First-principles data

HSE06 + spin-orbit coupling predicts that p-type carriers in delta-YDS (Pnma) has a maximum power factor per unit relaxation time (PF/τ) at 300 K of 8.4 ×10¹⁰ W/(m K² s), a maximum power factor per unit relaxation time (PF/τ) at 600 K of 12 ×10¹⁰ W/(m K² s) and a maximum power factor per unit relaxation time (PF/τ) at 900 K of 12 ×10¹⁰ W/(m K² s).